DFT results

## zinc-blende GaP, Mg_Ga–H_i complex, charge 0, atom: P with 3 Ga at 2.32 to 2.34 Å and 1 Mg at 2.39 Å, 2.4 Å from the defect
r²SCAN results
Bader charge of P (ground state): -1.10 e
change in the Bader charge of P (from the perfect crystal): -0.30 e

## cubic HfN [No. 225], V_Hf–P complex, P adjacent to 1 N
r²SCAN results
Bader charge of P: -0.12 e
Bader volume of P: 15.2 Å³

## TiAlN2 [I41/amd], interstitial P, most stable site, P takes a site of N and pushes that atom out, P next to 3 Al and 3 Ti and 2 N, host N displaced off the lattice sites
r²SCAN results
Bader charge of P: -1.92 e
Bader volume of P: 17.9 Å³

## orthorhombic TiSi2 [No. 63], point defect P_i, non-ground-state site, P occupying an Si site and displacing that Si, CN 3 Si / 4 Ti, host Si off lattice sites, d = 0.38 Å to nearest ideal Si site
r²SCAN results
Bader charge of P: -1.48 e
Bader volume of P: 17.7 Å³

## P atom dissolved interstitially in amorphous Ru50Ti50, initially placed in the largest voids and relaxed, averaged over sites
r²SCAN results
remark: a learned potential made the glass
Bader charge of P (at the easiest hop's saddle): -1.11 e
Bader volume of P (at the easiest hop's saddle): 16.9 Å³
magnetic moment of P (at the easiest hop's saddle): 0 μB
distance from P to its nearest atom (at the easiest hop's saddle): 2.28 Å

## cubic AlCo [No. 221], point defect P_i, competing low-energy geometry with off-lattice host Co, P coordination: 3 Co + 2 Al, d(P–nearest ideal Co site) = 1.03 Å
r²SCAN results
remark: run without spin, though r2SCAN would give the crystal moments
Bader charge of P: -1.42 e
Bader volume of P: 15.5 Å³

## P on Zr's site in amorphous Cu50Zr50, mean over sites
r²SCAN results
remark: a learned potential made the glass
Bader charge of P: -1.36 e
Bader volume of P: 18.8 Å³
magnetic moment of P: 0 μB
distance from P to its nearest atom: 2.30 Å